Calculated properties

crystal & space group & case & theory & remark & energy of substitution [eV] \\
\hline
AgAlSe2O8 & C2/m & Zn substituting for Al, 1 in 4 & GGA-PBEsol & - & 4.75 \\
monoclinic H$_6$AlO$_4$Br & C2/c & point defect Te$_\text{Br}$, 1 in 4 & r2SCAN meta-GGA & - & 3.06 \\
trigonal Ga$_2$InAsSb$_2$ & P3m1 & point defect Si$_\text{Ga}$ (site 2 of 4), 1 in 12 & PET-OMAD-S (machine-learned potential) & - & 0.78 \\
orthorhombic AlLuO$_3$ & Imma & point defect Pb$_\text{Al}$, 1 in 8 & HSE06 hybrid DFT & doubtful: it includes the strain energy of another functional's geometry & 10.07 \\
Rh7Sn & Fm-3m & Si substituting for Sn, 1 in 4 & r2SCAN+SOC & - & -0.69 \\
tetragonal SnZnCu$_2$S$_4$ & I$\bar{4}$ & point defect Co$_\text{Zn}$, 1 in 4 & PET-OMat-S (machine-learned potential) & - & 1.12 \\
CuAu-ordered CuInS2 & P-4m2 & Ga substituting for In, 1 in 8 & r2SCAN+rVV10 & - & -0.24 \\
monoclinic Al$_4$Mo & Cm & point defect Ag$_\text{Mo}$ (11-fold site), 1 in 6 & GGA-PBEsol & - & 1.24 \\